Simulation summary

* Y2RhGa6 (space group P-3): HSEsol density of states N(E) averaged over approximately EF ± 0.4 eV 0.451 states/eV per atom
* CoSi4 (space group I4/mmm): r2SCAN+SOC density of states N(E) averaged over approximately EF ± 0.4 eV 0.245 states/eV per atom
* MnNi3Zn2 (space group P-3m1), Al_{Ni} center (next to 1 Mn and 7 Zn), substituted fraction x = 1/18: r²SCAN (remark: doubtful) net μ_spin per cell 30.17 μB
* CaMo2O4 (space group Imma), W substituting for Mo, 1 in 8: HISS theoretical largest eigenvalue gap in the neighborhood of the Fermi level 2.912 eV, theoretical gap between the highest occupied and lowest unoccupied levels 2.912 eV, net μ_spin per cell 0.000 μB, max. atomic spin moment ms 1.932 μB
* RbSrCl3 (space group P4/mbm): PBEsol atomic volume 33 Å³ per atom
* Rb4GaI5 (space group I4): HSE06 (remark: doubtful: it includes the strain energy of another functional's geometry) formation energy per atom -1.4 eV atom⁻¹
* zinc-blende ZnS (space group F-43m), Ta_{Zn} center, substituted fraction x = 1/27: r²SCAN (remark: doubtful) substitution energy E_sub 3.4 eV
* Ca3PdIn3Sn2 (space group P-62m), (10-10) surface, 19.6 Å film: PBEsol WF 3.5 eV
* AuBi (space group Fm-3m), (110) surface, 18.6 Å film: PBEsol specific surface energy 0.6 J/m²
* Sr2SeBr2 (space group R-3m), sheet, 2L: r2SCAN+D3(BJ) theoretical E_gap 3.9 eV
* orthorhombic CaZrO3 (space group Pnma): MS1 theoretical minimum direct energy gap 4.546 eV
* nine-layer rhombohedral BaRuO3, La_{Ba} center (site 2 of 2), substituted fraction x = 1/6: HSE06 (remark: doubtful: it includes the strain energy of another functional's geometry) substitution energy E_sub -1.8 eV
* In5Ga2P2As5 (space group Cm), Ge_{P} center (next to 1 Ga and 3 In), substituted fraction x = 1/6: r²SCAN substitution energy E_sub 1.6 eV
* Li2AgBiCl6 (space group R3), Bi_{Li}^0 center (site 2 of 2), 30-atom cell, μi = μi(pure element): PBEsol formation energy 3.6 eV
* Au2ZnAt4 (space group I-42m), (101) surface, 11.4 Å film: PBEsol ⟨dNN⟩ 2.720 Å, film thickness (nucleus to nucleus) 10.21 Å, minimum atomic pair distance r_min 2.670 Å
* YRhGa (space group Pnma), neutral Ga vacancy, 24-atom cell: r²SCAN density of states N(E) averaged over approximately EF ± 0.4 eV 0.575 states/eV per atom
* Al5P2Sb3 (space group R3m), neutral Sb vacancy (site 1 of 3), 70-atom cell: HSE06 (remark: doubtful: the step to a band edge, which was taken from another method's bands, may not hold here) theoretical largest eigenvalue gap in the neighborhood of the Fermi level 0.565 eV
* Ru2CoAl3 (space group P4/mmm): MS0 density of states N(E) averaged over approximately EF ± 0.4 eV 0.586 states/eV per atom
* Al2TaNbO8 (space group C2), Ta_{Al}^0 center (site 2 of 2), 24-atom cell, μi = μi(pure element): r²SCAN (remark: doubtful) formation energy 3.1 eV
* Rh2ZnB (space group Cmcm), (110) face, 13.9 Å thick film: HSE06 (remark: doubtful: it includes the strain energy of another functional's geometry) specific surface energy 2.0 J/m²
* ReTe2 (space group Pa-3): r²SCAN atomic volume 23 Å³ per atom
* Ga (space group Cmcm), (110) surface, 15.7 Å film: PBEsol specific surface energy 0.6 J/m²; vs observed: Ga (Cmce): mean surface energy = 0.767 J/m² (283 to 293 K)
* ScPdP (space group P31m), neutral P vacancy (next to 6 Pd and 3 Sc), 27-atom cell: r²SCAN mean radial shift ⟨Δr⟩ of the defect's first neighbours (negative if inward) -0.068 Å, displacement d_max of the most displaced host atom 0.113 Å
* Cu6Zn3Sn3S8Se4 (space group Cm), P_{Se} center (site 4 of 4), 25% P doping: r²SCAN theoretical gap between the highest occupied and lowest unoccupied levels 0.000 eV, theoretical largest eigenvalue gap in the neighborhood of the Fermi level 0.203 eV